Task: estimate the PBE result for In2B3N3As2 (Cm) (at 5 GPa).
Answer: volume 13.2 Å³/atom

Task: estimate the PBE result for ZrSnHf2Si2O12 (C2) (-1% uniaxial strain along [010]).
Answer: mean electron effective mass 0.92 m_e

Q: What does MACE-MPA-0 (machine-learned potential) give for Ca2SbNbO6 (P4/mmm)?
A: The formation energy is -2.36 eV/atom.

Task: estimate the PBEsol result for PtNi5Si3 (Amm2) (+2.4% biaxial strain in the (001) plane).
Answer: density of states within about 0.2 eV of the Fermi level 0.261 states/eV per atom, energy relative to the unstrained cell 9.370 meV/atom and mean in-plane stress, positive in tension 5.395 GPa

Task: estimate the AM05 result for Li2TaNbO6 (C2).
Answer: mean electron effective mass 1.50 m_e

Q: What does LDA give for InGaSeTe (R3m)?
A: The theoretical band gap is 0.18 eV.

Task: estimate the PET-OMAD-S (machine-learned potential) result for PbZn2N2 (P-3m1).
Answer: elastic constant C44 53.04 GPa, Poisson's ratio (Hill average) 0.309, longitudinal speed of sound in a polycrystal 4.523 km/s, transverse speed of sound in a polycrystal 2.378 km/s and elastic Debye temperature 331.5 K

Q: What does PBE give for Y3Sc2InN6 (P2/m) (-0.75% uniaxial strain along [100])?
A: The hole mass (harmonic mean over directions) is 0.483 m_e, the energy relative to the unstrained cell is 0.694 meV/atom and the uniaxial stress, positive in tension is -2.142 GPa.

Experiment gives unstrained HgTe (F-43m) a band gap of 0.0 eV (300 K).
Task: estimate the SCAN result for HgTe (F-43m) (+1.5% shear strain between [110] and [001]).
Answer: theoretical band gap 0.00 eV

Task: estimate the PBEsol result for HfZr2TiO8 (I-42m) (-1% biaxial strain in the (110) plane).
Answer: volume 10.8 Å³/atom

In experiments on unstrained ZrC (NaCl type, Fm-3m), the bulk modulus is 227.9 GPa.
Task: estimate the PET-OMAD-S (machine-learned potential) result for zirconium carbide (Fm-3m) (on the lattice of TaC).
Answer: bulk modulus 416 GPa

Task: estimate the WC result for LiH2OCl (Cmcm) (remark: doubtful).
Answer: hole mass (harmonic mean over directions) 1.361 m_e